DFT results

barium-doped ZrO2 in the polar Pca2_1 phase, Ba on 3.12% of cation sites with compensating V_O on 1.56% of O sites, (001) layer strained biaxially by +3%, random alloy modelled by a single Zr31BaO63 SQS, no domain walls, long axis as 1 and polarization direction as 3, fluorite taken as the nonpolar reference; PBEsol (remark: not checked against measurements); stress-form piezoelectric constant (e33) -2.53 C/m2; stress-form piezoelectric constant (e31) -4.10 C/m2; stress-form piezoelectric constant (e32) -2.82 C/m2; stress-form piezoelectric constant (e15) -0.84 C/m2; stress-form piezoelectric constant (e24) 0.31 C/m2
CrB4 [Immm], r2SCAN structure, axes a < b < c; HSE06 + Boltzmann transport with a constant relaxation time (remark: the same calculation in r2SCAN missed its lab check on Hall coefficients for a constant mean free path; the lattice has imaginary phonons at 295 K in one or more functionals; so anisotropic that a polycrystal's value can lie far from the mean); 295 K ordinary Hall coeff. (low field, B along a, − for electrons, + for holes) 14.7 ×10⁻¹⁰ m³/C; ordinary RH (B ∥ b, B → 0, 295 K) -17.4 ×10⁻¹⁰ m³/C; weak-field ordinary Hall constant at 295 K for a c-axis field (positive if hole-like) -58.7 ×10⁻¹⁰ m³/C; direction-averaged ordinary low-field Hall coefficient RH at 295 K (negative for electrons) -20.5 ×10⁻¹⁰ m³/C